| formula | space group | functional | result |
|---|---|---|---|
| Ba-Cu-Sn compound BaCuSn2 | No. 63 | r²SCAN | permittivity at 633 nm (ε1) 9.2; permittivity at 633 nm (ε2) 21 |
| praseodymium platinum antimonide (PrPtSb) | No. 186 | r²SCAN | formation energy -1.3 eV per atom |
| CaGeO3 perovskite | Pnma | r²SCAN | elastic constant (C11) 341 GPa; elastic constant (C12) 127 GPa; elastic constant (C13) 113 GPa; elastic constant (C22) 333 GPa; elastic constant (C23) 146 GPa; elastic constant (C33) 348 GPa |
| gallium titanium selenide (GaTi5Se8) | No. 1 | HSE | theoretical least direct gap 0.48 eV |
| ZnMnF4 | Pnc2 | r2SCAN+U shifted to the HSE06 gap | onset of direct absorption at 1 per μm 5.52 eV; theoretical onset above band gap 0.97 eV; onset of direct absorption at 10 per μm 7.16 eV; direct absorption at 589 nm 0.00 per μm; efficiency of an ideal solar cell 0.5 μm thick by direct absorption 0.0 % |
| La-Ag-Ga compound La4Ag3Ga2 | No. 164 | r²SCAN | reflectance (450 nm) 53 %; reflectance (550 nm) 62 %; reflectance (633 nm) 64 %; reflectance (650 nm) 64 % |
| Ba6Ru2ON6 | No. 148 | r²SCAN | net magnetic moment 0.0 μB per atom |
| Ta-Co-Al compound TaCo6Al5 | No. 65 | r²SCAN | log moment slope with log volume 2.25; hydrostatic bulk modulus 183 GPa |